LAK predicts that a neutral Ni-on-Pt antisite in tetragonal Ni₂PdPtSi₂ (P4mm) (24-atom cell) has a density of states within about 0.4 eV of the Fermi energy of 0.198 states/eV per atom.
WC gives a neutral native Y interstitial in tetragonal B₁₂BaY (P4/mmm) (28-atom cell) a density of states within about 0.4 eV of the Fermi energy of 0.154 states/eV per atom.
HSE06 gives a substitutional vanadium impurity at the Au site in cubic AuIn₂ (Fm3̄m) (1 in 8) a density of states within about 0.4 eV of the Fermi energy of 0.331 states/eV per atom, a spin polarization near the Fermi level of 9.67 %, a total magnetic moment per cell of 3.604 Bohr magnetons and a largest local spin magnetic moment μ_spin of 3.081 Bohr magnetons.
HSE06 gives a substitutional Cd impurity at the Mg site in rhombohedral In₂LaMgPd₄ (R3̄m) (1 in 4) a density of states within about 0.4 eV of the Fermi energy of 0.402 states/eV per atom.
LDA predicts that tetragonal Co₃Ru₃Ta₂ (P4̄m2) has a density of states within about 0.4 eV of the Fermi energy of 1.131 states/eV per atom.
mTASK gives rhombohedral CoS₆Ti₃ (R3̄) a density of states within about 0.4 eV of the Fermi energy of 0.474 states/eV per atom.
r2SCAN gives hexagonal Ni₂YZn₃ (P6/mmm) a density of states within about 0.4 eV of the Fermi energy of 0.567 states/eV per atom.
AM05 predicts that CsCl-type RuTi has a density of states within about 0.4 eV of the Fermi energy of 0.290 states/eV per atom.
LAK gives SrMg2PtGe (I4mm) a density of states within about 0.4 eV of the Fermi energy of 0.399 states/eV per atom.
r²SCAN+rVV10 gives 1T-Se₂W (P3̄m1) a density of states within about 0.4 eV of the Fermi energy of 0.449 states/eV per atom.
r²SCAN+D3(BJ) gives a substitutional P impurity at the Te site (site 8 of 8) in triclinic Hf₂NbTe₈Ti (P1) (1 in 16) a density of states within about 0.4 eV of the Fermi energy of 0.373 states/eV per atom.
vdW-DF-cx gives orthorhombic Al₈Cu₃Ru (C222) a density of states within about 0.4 eV of the Fermi energy of 0.400 states/eV per atom.
PBEsol gives tetragonal Ir₄Nb₃V (I4/mmm) a density of states within about 0.4 eV of the Fermi energy of 0.910 states/eV per atom and a NbIr–VIr mixing energy (P4/mmm endmembers as reference) of 20.83 meV/atom.
PBEsol gives P substituting for O in Fe3O4 (I41/amd) (1 in 16) a density of states within about 0.4 eV of the Fermi energy of 0.845 states/eV per atom, a spin polarization near the Fermi level of -67.75 %, a total magnetic moment per cell of 32.96 Bohr magnetons and a largest local spin magnetic moment μ_spin of 3.670 Bohr magnetons.
HSEsol gives Si substituting for C in V4In2CN (P-3m1) (1 in 4) a density of states within about 0.4 eV of the Fermi energy of 0.434 states/eV per atom.
vdW-DF-C09 gives monoclinic La₄PtS₂Se (P2/m) a density of states within about 0.4 eV of the Fermi energy of 0.663 states/eV per atom.
PBEsol predicts that Rb substituting for Ba (site 1 of 2) in 9R-BaRuO3 (R-3m) (11.1% Rb) has a density of states within about 0.4 eV of the Fermi energy of 0.587 states/eV per atom.
PBEsol gives a neutral missing Ni atom in rhombohedral Al₃Hf₂Ni (R3̄m) (24-atom cell) a density of states within about 0.4 eV of the Fermi energy of 0.838 states/eV per atom.
r2SCAN gives a substitutional vanadium impurity at the Mo site in trigonal MoTa₃W₂ (P3m1) (1 in 6) a density of states within about 0.4 eV of the Fermi energy of 0.765 states/eV per atom.
HSE06 gives orthorhombic AsCrPd (Pnma) a density of states within about 0.4 eV of the Fermi energy of 0.233 states/eV per atom, a spin polarization near the Fermi level of 14.51 % and a largest local spin magnetic moment μ_spin of 3.541 Bohr magnetons.
MS-PBEl gives monoclinic Ag₃Au₂Pd₅Sn₂ (Cm) a density of states within about 0.4 eV of the Fermi energy of 0.362 states/eV per atom.
r²SCAN+SOC gives a neutral Sn-on-Hf antisite (14-fold site) in hexagonal Hf₅Sn₄ (P6₃/mcm) (36-atom cell) a density of states within about 0.4 eV of the Fermi energy of 0.479 states/eV per atom.
r2SCAN predicts that a substitutional Ti impurity at the Y site (14-fold site) in tetragonal MgRh₅Y₄ (P4/mmm) (1 in 16) has a density of states within about 0.4 eV of the Fermi energy of 0.420 states/eV per atom.
SG4 gives a substitutional Li impurity at the Pd site in rhombohedral GeNi₃PdSi₃ (R3) (1 in 4) a density of states within about 0.4 eV of the Fermi energy of 0.406 states/eV per atom.